{"formula": "antiparallel bilayer PtSe2 with AbC AcB stacking", "case": "at -4% biaxial strain, sites lettered from the bottom, anions in capitals", "xc": "optB86b-vdW", "remark": "not checked against measurements; sensitive to the choice of valence shells", "vdW gap d_vdW (atomic plane to atomic plane) [Å]": 2.973}
{"formula": "two-layer H-MoTe2 slab with parallel orientation and AbA-BcB stacking order", "case": "under a vertical pressure of 2 GPa, sites lettered from the bottom, anions in capitals", "xc": "rev-vdW-DF2", "remark": "not checked against measurements; sensitive to the choice of valence shells", "vdW gap d_vdW (atomic plane to atomic plane) [Å]": 3.195}
{"formula": "WSe2 (bottom)/MoSSe (top) bilayer with stacking sequence AbA BcB and Se-Mo-S planes in ascending order", "case": "sites lettered from the bottom, anions in capitals, strained to a common lattice", "xc": "optB86b-vdW", "remark": "not checked against measurements; sensitive to the choice of valence shells", "vdW gap d_vdW (atomic plane to atomic plane) [Å]": 3.208}
{"formula": "polar Ab Bc configuration of parallel bilayer BN", "case": "under a vertical pressure of 4 GPa, sites lettered from the bottom, anions in capitals", "xc": "rev-vdW-DF2", "remark": "not checked against measurements; sensitive to the choice of valence shells", "vdW gap d_vdW (atomic plane to atomic plane) [Å]": 3.031}